Within HSE06 with spin–orbit coupling, holes in the valence band of gamma-Cu3SbS3 is found to have a Seebeck coefficient at 300 K (doping 1e+18 per cm³) of 575 μV/K, a Seebeck coefficient at 300 K (doping 1e+19 per cm³) of 380 μV/K, a Seebeck coefficient at 300 K (doping 1e+20 per cm³) of 204 μV/K and a Seebeck coefficient at 300 K (doping 1e+21 per cm³) of 81 μV/K.